Compound, Space group, Case, Functional, Remark, Result
Sr2NbN3, C2/c, point defect Va_Nb, r2SCAN with HSE06 band edges, further charges may be stable, luminescence peak if a centre of charge +1 captures an electron radiatively 0.73 eV
Ga2AlN3, Imm2, point defect N_i, r2SCAN with HSE06 band edges, -, luminescence peak if a centre of charge 0 captures a hole radiatively 0.84 eV; emission linewidth at 300 K for hole capture by the 0 charge state 0.83 eV
rhombohedral BaTiO3, R3m, interstitial H, DD-RSH-CAM, further charges may be stable, luminescence peak if a centre of charge 0 captures a hole radiatively 2.91 eV